Calculated properties

According to r²SCAN, tetragonal strontium phosphide (I-42d) has a bulk modulus B0 of 36 GPa.

According to r²SCAN, the hexagonal C1 Te1 Y2 (10-10) surface (P6_3/mmc) has a surface formation energy of 0.76 J m-2.

At the r²SCAN level, the monoclinic N1 O1 Ti3 (10-2) surface (Pm) shows a surface formation energy of 1.22 J m-2.

At the r²SCAN level, double perovskite Ca2InOsO6 shows a formation energy per atom of -2.25 eV/atom.

At the DD-RSH-CAM level, monoclinic lithium orthoborate (P2_1/c) shows a calculated lowest direct band-to-band transition energy minus band gap in DD-RSH-CAM of 0.00 eV.

According to r²SCAN, the orthorhombic Ba6 Bi6 O17 (011) surface (Immm) has a surface formation energy of 0.24 J m-2.

According to r2SCAN+rVV10, the orthorhombic Cu1 Ge4 Hf2 (041) surface (Cmcm) has a surface formation energy of 1.68 J m-2.

At the r²SCAN level, the cubic magnesium polonide (110) surface (F-43m) shows a surface formation energy of 0.30 J m-2.

At the r2SCANh level, chalcopyrite lithium aluminum telluride shows a formation energy per atom of -0.90 eV/atom.

At the r²SCAN level, rhombohedral C3 Ti2 W2 (R-3m) shows a formation energy per atom of -0.62 eV/atom.

At the r2SCAN+U level, tetragonal ordered Sr0.5Ca0.5CuO2 (P4/mmm) shows a G of 74 GPa and a Young modulus of 186 GPa.

According to linear response in r2SCAN, tetragonal Mg1 Ru2 Sc3 (P4/mmm) has an electron-phonon mass enhancement parameter λ at the r2SCAN level, after any spin-orbit coupling correction of 0.24.

According to HSE06+D3, rhombohedral As2 S2 Se1 (R-3m) has a net magnetic moment μ of 0.00 μB per atom.

At the HSE06+D3 level, trigonal Al1 Ge1 Te3 (P-31m) shows a formation energy per atom of -0.30 eV/atom.

At the a fit to the RPA's screening (on r2SCAN's bands) level, orthorhombic Mg3 Mo1 N4 (Pmn2_1) shows an inverse screening length μ of 1.33 Å⁻¹.

According to r2SCAN+rVV10, at 300 K with vibrations, cubic Al4 La1 Lu1 (F-43m) has a V(300 K) from r2SCAN with phonon contributions of 20.93 Å³ per atom.

According to r²SCAN, the orthorhombic Dy1 Ni4 Si1 (201) surface (Cmmm) (spin-paired calculation) has a work function φ of 4.25 eV.

According to Meep, on r2SCAN+rVV10, Bi4Te3 (R-3m) has a wire grid polarizer contrast ratio at 193 nm of 9.5 dB and a 193 nm transmittance as a wire-grid polarizer of 23 %.

According to r²SCAN, trigonal Rh1 Ti1 Zn1 (P-3m1) has a r2SCAN resistivity of a square wire of width 8 nm at room temperature, including any spin-orbit correction of 59.5 μΩ·cm, a Drude relaxation time at room temperature (r2SCAN, with any spin-orbit correction) of 10.8 fs, a Ziman resistivity ρe-ph at T = 77 K (r²SCAN plus SOC correction, if any) of 7.55 μΩ·cm, a r²SCAN intraband plasma frequency with spin-orbit coupling correction, if any of 3.24 eV, a temperature coefficient of the phonon-limited resistivity at room temperature of 0.357 % per K and a maximum-to-minimum directional resistivity ratio from r2SCAN with any spin-orbit coupling correction of 1.42.

At the r²SCAN level, tetragonal B1 N1 Zr4 (I-4m2) shows a net magnetic moment μ of 0.00 μB per atom.

According to r²SCAN, the (211) surface of Th3Si2 (P4/mbm) has a surface formation energy of 1.36 J m-2.

According to r2SCANh, pseudobrookite-type aluminium titanate has a high-frequency dielectric constant of 3.68, a wavenumber of the lowest optical phonon at the Γ point of 167 cm-1 and an ω_max(Γ) with LO–TO splitting of 976 cm-1.

At the r2SCAN+U level, ludwigite-type Cu2FeO2(BO3) shows a volume per atom of 9.8 Å³ per atom.

At the AMSET, without screening, in r2SCAN with spin-orbit coupling level, tetragonal Cu2 Mg1 Sn1 Te4 (I-42m) (temperature: 300, carriers: electrons, doping: 19) shows an electron mobility at room temperature (AMSET) of 772 cm²/Vs, a Seebeck coefficient calculated with AMSET at room temperature and an electron concentration of 10¹⁹ cm⁻³ of -184 μV/K and an AMSET-calculated power factor (PF) at room temperature, maximised over electron concentration of 15.8 μW/(cm K²).